DFT results

| Crystal | Symmetry | Theory | Remark | Alloy formation enthalpy from the I-42d parent compounds AgGaS2 and AgGaSe2 [meV atom⁻¹] |
|---|---|---|---|---|
| Ag2Ga2Se3S | C2 | rSCAN | doubtful: it includes the strain energy of another functional's geometry | 2.604 |
| GaAgSeS | #24 | HSE06 | doubtful: it includes the strain energy of another functional's geometry | 5.820 |